## half-Heusler BiPdCe
PBE results
maximum site-projected spin moment: 0.832 μ_B

## HgMg2Li (Fm-3m, cubic)
PBE results
DOS within ~0.2 eV of E_F: 0.258 states/eV per atom
mean carrier speed at the Fermi energy: 11.20 10⁵ m/s
G_Hill: 27.17 GPa
E_VRH: 67.34 GPa
elastic modulus C11: 58.69 GPa
elastic modulus C12: 35.21 GPa

## Cu3S2Se (P-6m2, hexagonal), uniaxial strain ε = -2.4% along [0001]
PBEsol results
lattice parameter a: 3.810 Å
lattice constant c: 16.16 Å
crystal density: 5.457 g cm⁻³
nearest-neighbor distance averaged over all atoms: 2.230 Å
shortest S–neighbor distance in the first coordination shell: 2.200 Å
maximum distance from S to its first-shell neighbors: 2.278 Å

## Cu2GeTe3 (Imm2), -2% biaxial strain in the (100) plane
PBEsol results
DOS within ~0.2 eV of E_F: 0.203 states/eV per atom
strain-induced change in total energy: 5.852 meV/atom
avg. in-plane stress (+ = tension): -1.705 GPa